Q: What does rev-vdW-DF2 give for Zr on Mo's site beside an adatom of H in free-standing monolayer 2H-MoS2 (remark: the same atoms are lower as another defect; not checked against measurements)?
A: The formation energy when neutral (from hcp Zr, H2 gas and bcc Mo) is 0.00 eV.

Task: estimate the HSE06 ΔSCF on r²SCAN geometries result for a carbon divacancy in 4H-silicon carbide [P6₃mc, No. 186] (4H polytype, charge +2, on the C site with 4 Si at 1.89 Å and the C site with 4 Si at 1.88 to 1.90 Å, atom: C with 4 Si at 1.84 to 1.91 Å, 3.1 Å from the defect) (remark: such values missed their lab check).
Answer: C 1s core-level shift relative to the same site in the perfect crystal 1.03 eV and C 1s XPS chemical shift vs. the mean of all carbon sites in the defect-free crystal 1.00 eV

Q: What does harmonic transition-state theory on optB88-vdW//rev-vdW-DF2 give for the decomposition of chemisorbed or physisorbed CHNH₂ to surface-bound CNH₂ and H on N/Ti-terminated TiN(100) (remark: the same calculation in rev-vdW-DF2 missed its lab check on barriers)?
A: The decadic logarithm of the forward rate coefficient in s⁻¹ at 200 °C is 1.2, the decadic logarithm of the forward rate coefficient in s⁻¹ at 300 °C is 3.4, the decadic logarithm of the forward rate coefficient in s⁻¹ at 400 °C is 4.9 and the log₁₀(k_−1/s⁻¹), reverse step, per site with θ = 1 for each reacting adsorbate, T = 300 °C is 11.7.

Q: What does r²SCAN+rVV10//rev-vdW-DF2 give for the reaction 5 MoCl4(g) + 16 SiHCl3(g) → Mo5Si3(s) + 13 SiCl4(g) + 16 HCl(g) (remark: this method missed its lab check, putting depositions too far uphill)?
A: The electronic energy of reaction is -2.29 eV, the reaction Gibbs energy at 200 °C with all gaseous species at partial pressures of 1 bar is -5.48 eV, the reaction Gibbs energy at 300 °C with all gaseous species at partial pressures of 1 bar is -6.10 eV and the reaction Gibbs energy at 400 °C with all gaseous species at partial pressures of 1 bar is -6.71 eV.

Task: estimate the r²SCAN+rVV10 result for wurtzite GaN with Be on 12.5% of the cation sites and compensating vacancies on 4.17% of the N sites (stress-free, one quasi-random Ga42Be6N46 cell, lowest unconstrained path found for polarization reversal in 48 formula units).
Answer: saddle-point volume per cation site 22.53 Å3, c/a ratio at the transition state 1.645 and calculated band-gap energy (at the transition state) 1.68 eV

Task: estimate the a collision-limit estimate on ωB97M-V//PBE0-D3(BJ) result for the gas-phase reaction Bi(NMe2)3 → Bi(NMe2)2 + NMe2 (remark: not checked against measurements).
Answer: log10 of the upper limit to the high-pressure-limit rate constant (s⁻¹) at 200 °C -0.2, log10 of the upper limit to the high-pressure-limit rate constant (s⁻¹) at 300 °C 3.4 and log10 of the upper limit to the high-pressure-limit rate constant (s⁻¹) at 400 °C 5.8

Q: What does r²SCAN give for an O atom (bonded to 2 Ga and 1 Zn at 1.82 to 1.99 Å) in amorphous In-Ga-Zn oxide (In:Ga:Zn = 1:1:2) (defect-free, quenched sample 2) (remark: such values missed their lab check; a learned potential made the glass)?
A: The NQCC C_Q for ¹⁷O is 5.58 MHz and the quadrupole asymmetry parameter η is 0.38.

Q: What does r²SCAN give for H_i in low-density a-InGaZnO₄ (ρ = 5.24 g/cm³) (charge -1, with H bonded to Zn at 1.61 Å, Zn at 1.72 Å, and 2.63 Å from the nearest O) (remark: a learned potential made the glass; this method's wavenumbers just missed their lab check)?
A: The harmonic ν_max of H is 1689 cm-1 and the Bader charge of the hydrogen atom is -0.43 e.